Computed values

## LuN (Fm-3m)
PBEsol+SOC results
average DOS within approximately ±0.2 eV of the Fermi level: 0.041 states/eV per atom

## monoclinic SiGe (Pm), -1.6% uniaxial deformation along [010]
PW91 results
remark: doubtful: the gap is so narrow that the bands may be inverted
hole effective mass mh* harmonically averaged over directions: 0.142 m0